Simulation summary

| Compound | Case | Functional | Remark | Molecular adsorption energy (negative if bound) [eV] |
|---|---|---|---|---|
| bare Ru(0001) surface | tetrakis(dimethylamido)hafnium adsorbed on a full inhibitor layer of butanethiol (bound by BuSH → C4H9S* + ½ H2; 5.7 per nm²), less one molecule per cell,, 1.57 nm² cell | r²SCAN+rVV10 | not checked against measurements | -0.66 |
| bare W(110) surface | HfCl4 adsorbed on a full inhibitor layer of trichloro(propyl)silane (bound by Si(nPr)Cl3 → SiC3H7* + 3 Cl*; 1.3 per nm²), 1.48 nm² cell | r²SCAN+rVV10 | not checked against measurements | -1.05 |
| bare Cu(111) surface | MoO2Cl2 adsorbed on a full inhibitor layer of 3-hexyne (bound by hexyne → C6H9* + ½ H2; 2.7 per nm²), less one molecule per cell,, 1.48 nm² cell | r²SCAN+rVV10 | not checked against measurements | -1.71 |
| non-crystalline SiO2 with 4.1 surface OH groups per square nanometer | triethylaluminium adsorbed on a full inhibitor layer of (dimethylamino)trimethylsilane (bound by SiMe3(NMe2) + H* → SiC3H9* + C2H7N; 2.8 per nm²), less one molecule per cell,, 1.45 nm² cell | optB88-vdW//r²SCAN+rVV10 | not checked against measurements; one patch of a glass that a learned potential made; the slab has a lower form | -1.20 |
| a-Si3N4 surface bearing 4.3 NH2 groups and 4.3 NH groups per nm² | HfCl4 adsorbed on a full inhibitor layer of 2,2,6,6-tetramethyl-3,5-heptanedione (enol) (bound by Hthd + NH2* → C11H19O2* + NH3; 1.7 per nm²), 1.16 nm² cell | HSE06-D3(BJ)//r²SCAN+rVV10 | not checked against measurements; one patch of a glass that a learned potential made; the slab has a lower form | -0.49 |
| amorphous Al2O3 with 7.2 OH per nm² | Mo(CO)6 adsorbed on a full inhibitor layer of acetylacetone (enol) (bound by Hacac + OH* → C5H7O2* + H2O; 3.6 per nm²), less one molecule per cell,, 1.11 nm² cell | rev-vdW-DF2//r²SCAN+rVV10 | not checked against measurements; one patch of a glass that a learned potential made; the slab has a lower form | -0.38 |
| bare Mo(110) surface | bis(acetylacetonato)dioxomolybdenum adsorbed on a full inhibitor layer of acetylacetone (enol) (bound by Hacac → C5H7O2* + ½ H2; 3.3 per nm²), 1.54 nm² cell | optB88-vdW//r²SCAN+rVV10 | not checked against measurements | -1.09 |
| pristine TiN(100) | ZrCl4 adsorbed, 1.16 nm² cell | optB88-vdW//r²SCAN+rVV10 | not checked against measurements | -3.54 |
| bare Pt(111) surface | bis(cyclopentadienyl)dimethylhafnium adsorbed, 1.07 nm² cell | optB88-vdW//r²SCAN+rVV10 | not checked against measurements; a lower, reacted state exists; its electronic state is in doubt | -1.69 |
| amorphous HfO2 with 6.7 OH per nm² | methoxo(methyl)bis(methylcyclopentadienyl)hafnium adsorbed on a full inhibitor layer of acetylacetone (enol) (bound by Hacac + OH* → C5H7O2* + H2O; 3.3 per nm²), less one molecule per cell,, 1.19 nm² cell | HSE06-D3(BJ)//r²SCAN+rVV10 | not checked against measurements; one patch of a glass that a learned potential made | -0.93 |
| amorphous Ta2O5 with 4.7 OH per nm² | bis(ethylcyclopentadienyl)ruthenium adsorbed on a full inhibitor layer of trimethoxy(propyl)silane (bound by Si(nPr)(OMe)3 + H* → SiC5H13O2* + CH4O; 1.6 per nm²), less one molecule per cell,, 1.27 nm² cell | rev-vdW-DF2//r²SCAN+rVV10 | not checked against measurements; one patch of a glass that a learned potential made; the slab has a lower form | -1.01 |
| non-crystalline TiO2 with 4.1 surface OH groups per square nanometer | MoO2Cl2 adsorbed on a full inhibitor layer of bis(dimethylamino)dimethylsilane (bound by SiMe2(NMe2)2 + H* → SiC4H12N* + C2H7N; 2.0 per nm²), less one molecule per cell,, 1.46 nm² cell | optB88-vdW//r²SCAN+rVV10 | not checked against measurements; one patch of a glass that a learned potential made | -1.04 |